Computed values

| compound | space group | system | functional | average carrier speed at the Fermi level [×10⁵ m/s] |
|---|---|---|---|---|
| α-ZrSi | Pnma | r2SCAN structure, axes b < c < a | GGA-PBEsol | 4.82 |
| aluminum boride AlB2 | No. 191 | r2SCAN-optimized geometry | HSE | 17.0 |